r2SCAN predicts that monoclinic ZnAl2SiN4 [P21] has a calculated least direct gap of 4.08 eV.

HSE06 gives orthorhombic Y2BeO4 [Fddd] a calculated least direct gap of 5.17 eV and a calculated band gap with spin-orbit coupling of 5.11 eV.

r2SCAN+rVV10 predicts that OII-HfO2 has a calculated least direct gap of 3.92 eV. Experimentally, HfO2 (phase not stated) has a smallest direct gap of 5.9 eV.

HSE06 predicts that MgZnMo2N4 [Pm] has a calculated least direct gap of 2.72 eV.

HSE06 predicts that monoclinic Cs3RbPb2Sn2 [Cc] has a calculated least direct gap of 1.32 eV.

r2SCANh predicts that monoclinic Hg3(BH4)2Te2 [C2] has a calculated least direct gap of 3.37 eV, a density of 5.95 g/cm³ and an energy above competing phases of 90 meV/atom.

HSE06 gives 4H-Ge [P63/mmc] a calculated least direct gap of 0.57 eV.

HSE06 predicts that orthorhombic Cs2ZnSn [Cmcm] has a calculated least direct gap of 1.06 eV and a calculated band gap with spin-orbit coupling of 1.07 eV.

HSE06 gives orthorhombic Fe3GaO6 [Pna21] a calculated least direct gap of 3.53 eV, a density of 5.27 g/cm³ and an energy above competing phases of 31 meV/atom.

r2SCAN+rVV10 predicts that monoclinic Ti2O3(SO4) [P2/c] has a calculated least direct gap of 2.97 eV.

HSE06 predicts that Na3Cd4VS8 [P-4] has a calculated least direct gap of 1.88 eV and a calculated band gap with spin-orbit coupling of 1.86 eV.

HSE06 predicts that Y2Zr2O2N2I3F [P21/m] has a calculated least direct gap of 2.48 eV and a calculated band gap with spin-orbit coupling of 2.25 eV.

HSE06 predicts that rhombohedral Cd3IrO6 [R-3] has a calculated least direct gap of 1.65 eV.

HSE06 predicts that Ga2GeS [I-42d] has a calculated least direct gap of 1.65 eV and a calculated band gap with spin-orbit coupling of 1.62 eV.

r2SCAN gives monoclinic AuTaO4 [C2/c] a calculated least direct gap of 1.69 eV.

r2SCAN+rVV10 predicts that SnSe3 [P-3m1] has a calculated least direct gap of 1.01 eV.